nickel monoaluminide (Pm-3m, cubic), Ru solute, rich limits from the elemental reference phases or the onset of spontaneous vacancy formation, neglecting secondary compound phases; r2SCAN meta-GGA (remark: this method missed its lab check; this route is in doubt); equilibrium activation energy of diffusion by Al vacancies, from its most stable site (Ni-rich) 3.87 eV; equilibrium activation energy of diffusion by Al vacancies, from its most stable site (Al-rich) 7.04 eV